ZrMg2 (P4/nmm, no. 129); r2SCAN meta-GGA; density: 3.44 g/cm³; cohesive energy: 3.05 eV/atom; states at Fermi level: 0.529 per eV per atom
Cu2TeS3 (Cc); r2SCAN+rVV10; density: 4.92 g/cm³; energy above competing phases: 60 meV/atom; cohesive energy: 3.48 eV/atom
LiZnNb3O9 (P3c1); r2SCAN meta-GGA; energy above competing phases: 44 meV/atom
CdBa2Na6O6 (P-31m, no. 162); HSE06 hybrid DFT; calculated least direct gap: 3.13 eV